Calculated properties

HSE06 run on Sc2YAlO6 (R-3) finished: theoretical direct gap Eg,dir = 6.298 eV
N12 run on MgLaAgAu (R3m, rhombohedral) finished: ΔHf = -0.44 eV/atom
r²SCANh+SOC run on Na3Sr3Zn3Bi2As (Imm2, orthorhombic) finished: E_mix (ref. NaSrZnBi and NaSrZnAs, both F-43m) = -6.809 meV per atom
LDA run on ordered Cs0.75Rb1.25Te (Pm, monoclinic) (remark: doubtful: it includes the strain energy of another functional's geometry) finished: ΔHf = -1.00 eV/atom
r²SCAN+D3(BJ)-ATM run on FrRbK2OBr2 (I4mm, tetragonal), on the lattice of FrRbK2OI2 finished: ε(0) = 8.9
HSE06 run on LuYTa2O8 (P2, monoclinic) finished: theoretical direct gap Eg,dir = 6.198 eV, directional harmonic mean hole mass ⟨1/mh*⟩⁻¹ = 2.184 m0, modulus of rigidity (Hill average) = 68.26 GPa, isotropic Young's modulus in the Voigt–Reuss–Hill (VRH) scheme = 172.8 GPa, Poisson's ratio (Hill) = 0.266, longitudinal sound speed in the polycrystalline material = 4.993 km s⁻¹
HISS run on AgAuCuSbTe4 (P222, orthorhombic), on the lattice of AgAuCuVTe4 finished: average DOS within approximately ±0.2 eV of the Fermi level = 0.476 states/eV per atom
HISS+SOC run on MgCd2HgSe4 (P3m1) finished: CBM effective mass = 0.12 m0
MACE-MPA-0 (machine-learned potential) run on Ga4AlBN6 (R3), +1% uniaxial strain along [0001] finished: cell volume per atom = 10.4 Å³/atom
r²SCAN+SOC run on CaZrIr2 (P4/mmm, tetragonal), -1.5% biaxial strain in the (001) plane (remark: doubtful) finished: average DOS within approximately ±0.2 eV of the Fermi level = 0.344 states/eV per atom, mean Fermi speed = 6.374 10⁵ m/s
vdW-DF-cx run on GeO (Fm-3m) finished: cell volume per atom = 13.1 Å³/atom
PBEsol+SOC run on LuRu2P2 (I4/mmm) finished: average DOS within approximately ±0.2 eV of the Fermi level = 0.368 states/eV per atom
rVV10 run on Fe2Ga2S5 (P-3m1, trigonal), -1.2% uniaxial strain along [11-20] (remark: not the ground state) finished: theoretical band gap = 0.00 eV
SCAN+rVV10 run on ZrW2C (P63/mmc) finished: average DOS within approximately ±0.2 eV of the Fermi level = 0.703 states/eV per atom
r²SCAN+D3(BJ) run on Sc2Mg (Cmcm, orthorhombic) finished: theoretical band gap = 0.00 eV
vdW-DF3-opt2 run on Ti6MoWGe4 (C2/m) finished: average DOS within approximately ±0.4 eV of the Fermi level = 0.690 states/eV per atom
r²SCAN+D4 run on BeZnSe2 (I-42d, tetragonal) finished: ΔHf = -0.89 eV/atom
HSE06 run on GeBi2S4 (R-3m, rhombohedral), at 1.5 GPa finished: theoretical direct gap Eg,dir = 1.043 eV
MS1 run on SrRu2S4O2 (C2, monoclinic), +1% biaxial strain in the (001) plane finished: average DOS within approximately ±0.2 eV of the Fermi level = 0.464 states/eV per atom
EAM (force field) run on W2Pt (I4/mcm), on the lattice of W2Co (remark: without LO-TO splitting) finished: ω_max(Γ) = 275 cm^-1
PBEsol run on MgSnN2 (I-42d, tetragonal) finished: modulus of rigidity (Hill average) = 59.24 GPa, isotropic Young's modulus in the Voigt–Reuss–Hill (VRH) scheme = 154.1 GPa, elastic tensor component C11 = 167.1 GPa, elastic tensor component C12 = 103.8 GPa, elastic tensor component C13 = 111.6 GPa
PBEsol run on ZnGa2SeS3 (Cm) finished: ε(0) = 9.9
HSE06 run on CaAgCuSi2 (I-4m2, tetragonal), at 3 GPa finished: cell volume per atom = 17.3 Å³/atom
PET-OMat-S (machine-learned potential) run on Zn2Cd2SSe2Te (Amm2) finished: lowest q = 0 optical phonon frequency ν_opt (minus sign if imaginary) = 37.29 cm^-1